First-principles data

We ran transition-state theory with Eckart tunneling on r2SCAN-D4//ωB97X-D3(BJ) on AlH(CH<sub>3</sub>)<sub>2</sub> + HN(CH<sub>3</sub>)<sub>2</sub> → Al(N(CH<sub>3</sub>)<sub>2</sub>)(CH<sub>3</sub>)<sub>2</sub> + H<sub>2</sub> (protonolysis, gas phase) (remark: the same calculation in ωB97M-V missed its lab check on rates) and found that its log₁₀[k<sub>∞</sub>(100 °C)/(cm³ molec⁻¹ s⁻¹)] is -11.6, its log₁₀[k<sub>∞</sub>(200 °C)/(cm³ molec⁻¹ s⁻¹)] is -12.2, its log₁₀[k<sub>∞</sub>(300 °C)/(cm³ molec⁻¹ s⁻¹)] is -12.6 and its log₁₀[k<sub>∞</sub>(400 °C)/(cm³ molec⁻¹ s⁻¹)] is -12.8.

When the step Ti(CH<sub>3</sub>)Cl<sub>3</sub>* + SiI<sub>3</sub>* → Ti(CH<sub>3</sub>)Cl<sub>2</sub>* + SiClI<sub>3</sub>* on the Si-terminated (021) facet of C49-TiSi<sub>2</sub> (axes a < c < b) is calculated with harmonic transition-state theory on optB88-vdW//rev-vdW-DF2 (remark: the same calculation in rev-vdW-DF2 missed its lab check on barriers; an adsorbed state has a lower form, perhaps behind a barrier; the surface itself rearranges; an adsorbate has partly split; DFT didn't follow the whole path), the log10 of the forward rate constant in s⁻¹ at 200 °C, per site at unit coverages is 7.1, the log10 of the forward rate constant in s⁻¹ at 300 °C, per site at unit coverages is 8.0 and the log10 of the forward rate constant in s⁻¹ at 400 °C, per site at unit coverages is 8.7.